| compound | symmetry | theory | remark | net moment [μB per atom] |
|---|---|---|---|---|
| N1 Os1 W2 | #187 | DFT (r2SCAN) | - | 0.00 |
| S1 Se1 W1 | #58 | vdW-DF3-opt2 | - | 0.00 |
| Ga1 Li1 Se2 | #26 | r2SCAN+rVV10 | - | 0.00 |
| Au1 Ba2 Bi2 Sr2 | #166 | r2SCAN+rVV10 | - | 0.00 |
| Ca5Re6O24 | C2 | DFT (r2SCAN) | the magnetic order is undecided | 0.11 |
| Cs1 Ge3 Sn2 | #12 | DFT (r2SCAN) | - | 0.00 |
| LiLaCo26Ni14Al4B12 | R3m | DFT (r2SCAN) | - | 0.68 |
| LaNi4B | P6/mmm | DFT (r2SCAN) | - | 0.00 |
| LaRuGe | P21/c | DFT (r2SCAN) | - | 0.00 |
| Ca2 F6 Th1 | #194 | r2SCAN+rVV10 | - | 0.00 |
| As3 S8 W4 | #147 | DFT (r2SCAN) | - | 0.00 |
| SrIrO4 | Pbcn | DFT (r2SCAN) | - | 0.00 |
| Bi2 O4 Sr1 | #12 | r2SCAN+rVV10 | - | 0.00 |
| Al2 Ba1 O6 Zr1 | #2 | DFT (r2SCAN) | - | 0.00 |
| Au1 O3 Zn2 | #10 | DFT (r2SCAN) | - | 0.00 |
| Hf9 Pb1 Pd1 Zn3 | #99 | r2SCAN+rVV10 | - | 0.00 |
| Ge1 O2 | #164 | r2SCAN+rVV10 | - | 0.00 |
| Na1 Te2 Y1 | #166 | r2SCAN+rVV10 | - | 0.00 |
| Ba3(O2)7 | Cmmm | DFT (PBEsol) | the magnetic order is undecided | 0.00 |
| Cd2SbI | I-42d | r2SCAN+rVV10 | - | 0.00 |
| O1 Sn1 Sr3 | #194 | hybrid DFT (HSE06) | - | 0.00 |
| Al10 Mg1 O20 Zn4 | #160 | DFT (r2SCAN) | - | 0.00 |
| Hf12PbGe4C6Bi | P-6 | DFT (r2SCAN) | - | 0.00 |
| B3 Os1 Re1 | #186 | DFT (r2SCAN) | - | 0.00 |
| Ca6 O1 Sn2 | #225 | DFT (r2SCAN) | - | 0.00 |
| LaBi2O4I | P4/mmm | r2SCAN+rVV10 | - | 0.00 |
| Ca3 Hg3 Sb4 | #220 | DFT (r2SCAN) | - | 0.00 |
| Al2 Fe1 Mg1 Os2 Ru3 Si7 | #2 | r2SCAN+rVV10 | - | 0.00 |
| Ba3 O1 Zn1 | #63 | DFT (r2SCAN) | - | 0.00 |
| Th3(BO3)4 | I-43d | DFT (r2SCAN) | - | 0.00 |
| Fe3 Nb1 Rh1 Zr1 | #187 | DFT (r2SCAN) | - | 0.02 |
| O47 S1 Si16 Ti8 | #1 | r2SCANh | - | 0.00 |